{"compound": "TaGa2Ge2", "space_group": "P4mm, no. 99", "system": "no spin", "method": "r2SCAN", "density [g/cm³]": 8.22, "cohesive energy [eV/atom]": 4.22, "states at Fermi level [per eV per atom]": 0.261}
{"compound": "PdAgGa2", "space_group": "C2/m", "method": "r2SCAN", "density [g/cm³]": 8.92, "energy above competing phases [meV/atom]": 23, "cohesive energy [eV/atom]": 3.48, "states at Fermi level [per eV per atom]": 0.28}
{"compound": "Ta2VBi", "space_group": "I4/mcm, no. 140", "method": "r²SCAN+rVV10", "formation energy [eV per atom]": 0.23}
{"compound": "Fe4In2O9", "space_group": "R-3c", "method": "r²SCAN+U, by a search for non-collinear orders", "net moment with spins free to turn [μB per formula unit]": 3.27}
{"compound": "GaSiAsO5", "space_group": "P21/c, no. 14", "method": "r²SCAN+rVV10", "formation energy [eV per atom]": -2.07}
{"compound": "LuFe4Si2", "space_group": "Cmmm, no. 65", "method": "r2SCAN", "formation energy [eV per atom]": -0.29}
{"compound": "Cu2NbO3", "space_group": "Pca21, no. 29", "method": "r2SCAN", "formation energy [eV per atom]": -1.78}
{"compound": "BaC2", "space_group": "R-3m", "experimental value": "BaC2 (I4/mmm): formation enthalpy = -18 kcal/mol (298 K)", "method": "r2SCAN", "formation energy [eV per atom]": -0.03}
{"compound": "Mo3N4", "space_group": "Pnnm", "method": "r2SCAN", "largest atomic moment [μB]": 0.78, "magnetisation [T]": 0.00, "size of the spin polarisation at Fermi level [%]": 0.00, "lead of parallel spins over the best other order [meV per magnetic atom]": -111}
{"compound": "CuTaWO7", "space_group": "P1, no. 1", "method": "r²SCAN+rVV10", "largest atomic moment [μB]": 0.71, "magnetisation [T]": 0.02, "lead of parallel spins over the best other order [meV per magnetic atom]": -8}
{"compound": "CsScO2", "space_group": "I-42d, no. 122", "method": "r²SCAN+rVV10", "magnetic moment [μB per atom]": 0.00}
{"compound": "La2Ni2Te5", "space_group": "Pbam, no. 55", "method": "r²SCAN+rVV10", "density [g/cm³]": 7.19, "energy above competing phases [meV/atom]": 133, "cohesive energy [eV/atom]": 4.43, "states at Fermi level [per eV per atom]": 0.42}
{"compound": "ZrTa2N2", "space_group": "P63/mmc", "system": "(20-21) surface", "method": "PBEsol", "surface energy [J/m²]": 2.60}
{"compound": "FrRaHgSb", "space_group": "F-43m, no. 216", "method": "r2SCAN", "shear modulus [GPa]": 11, "Young's modulus [GPa]": 28}
{"compound": "BeNi4Al6SiO16", "space_group": "I-42d, no. 122", "method": "r2SCAN", "density [g/cm³]": 4.55, "energy above competing phases [meV/atom]": 38, "cohesive energy [eV/atom]": 5.98}
{"compound": "TiTaBi2", "space_group": "Cm, no. 8", "method": "r²SCAN+rVV10", "magnetic moment [μB per atom]": 0.00}
{"compound": "BiPaO4", "space_group": "I41/amd, no. 141", "method": "HSE06", "volume [Å³ per atom]": 13.5}
{"compound": "CuWNO6", "space_group": "P1, no. 1", "method": "r²SCAN+rVV10", "largest atomic moment [μB]": 0.69, "magnetisation [T]": 0.00, "lead of parallel spins over the best other order [meV per magnetic atom]": -5}
{"compound": "Ni2TiSiO6", "space_group": "Pna21, no. 33", "method": "r²SCAN+U", "volume [Å³ per atom]": 10.4}
{"compound": "V4Pd21", "space_group": "I4/m, no. 87", "method": "r2SCAN", "shear modulus [GPa]": 68, "Young's modulus [GPa]": 182}
{"compound": "Ca2PdZrO6", "space_group": "P21/c, no. 14", "method": "r2SCAN", "theoretical least direct gap [eV]": 0.65}
{"compound": "SrCuO", "space_group": "Cmcm, no. 63", "method": "r2SCAN", "formation energy [eV per atom]": -1.96}
{"compound": "SrCaAu2As2", "space_group": "P-3m1, no. 164", "method": "HSE06 with spin-orbit coupling", "band gap by HSE06 with spin-orbit coupling [eV]": 0.00, "inversion energy by HSE06 (negative if inverted) [eV]": -0.72}
{"compound": "Cs2CdGe4", "space_group": "F-43m, no. 216", "method": "r²SCANh", "formation energy [eV per atom]": -0.14}